| compound | system | functional | remark | Arrhenius activation energy of the reaction from the adsorbed state (250 °C) [eV] | log10 of the rate constant of the reaction from the adsorbed state in s⁻¹ (250 °C) | log10 of the reverse rate constant in s⁻¹ (250 °C) | log10 of the reaction probability per collision (250 °C) |
|---|---|---|---|---|---|---|---|
| W (110), bare | reaction Ru(EtCp)2 → C14H17Ru* + H* (by C-H scission; Ru(EtCp)2 = bis(ethylcyclopentadienyl)ruthenium) at a full inhibitor layer of aniline (bound by aniline → C6H6N* + ½ H2; 2.7 per nm²), supercell area 1.48 nm², p_gas = 10 Pa | transition-state theory on rev-vdW-DF2//r2SCAN+rVV10 | not checked against measurements; the inhibitors move aside, over an unknown barrier; with estimated vibrations | 1.25 | 0.5 | 4.0 | -10.4 |